DFT results

formula & space group & functional & formation energy from the elements [eV atom⁻¹] \\
\hline
YTiBSe & No. 186 & PBE & -0.85 \\
Fr$_{4}$RbAu$_{5}$ intermetallic & No. 83 & HSEsol & -0.11 \\
HfTaCo$_{4}$Al$_{2}$ intermetallic & No. 166 & r2SCAN & -0.52 \\
Na$_{10}$Hg$_{2}$O$_{7}$ (sodium mercury oxide) & No. 5 & r2SCAN & -1.19 \\
monoclinic NaSbS$_{2}$ & No. 15 & rev-vdW-DF2 & -0.74 \\
BiScSe$_{3}$ (bismuth scandium selenide) & No. 12 & r2SCAN+rVV10 & -1.15 \\
MgWF$_{6}$ (magnesium tungsten fluoride) & No. 148 & r2SCAN+U & -3.14 \\
K$_{3}$ScCl$_{6}$ (potassium scandium chloride) & No. 14 & r2SCAN+rVV10 & -2.42 \\